{"compound": "NaCl", "space_group": "Cmcm", "system": "on the lattice of InCl", "method": "HSE06@PBE", "calculated band-gap energy [eV]": 5.24, "measured": "unstrained NaCl (rocksalt, Fm-3m): band gap 8.4 eV (80 K, direct, Γ15(3/2)-Γ1 interband threshold, optical absorption)"}
{"compound": "BaSiF6", "space_group": "Fm-3m", "system": "+1.5% biaxial strain in the (001) plane", "method": "HSE06+BSE", "exciton binding energy (lowest direct state) [eV]": 2.086, "n at 589 nm including e–h interaction": 1.378}
{"compound": "tetragonal Ir-Ni-Au compound Ir4NiAu", "space_group": "P4/mmm, no. 123", "method": "MACE-MPA-0 (machine-learned potential)", "lowest optical phonon frequency at Γ (imaginary shown as negative) [1/cm]": 50.38}
{"compound": "tetragonal strontium calcium indium carbide Sr2CaInC", "space_group": "P4/mmm, no. 123", "method": "HSE12s", "remark": "without LO-TO splitting", "top zone-centre optical mode [1/cm]": 299}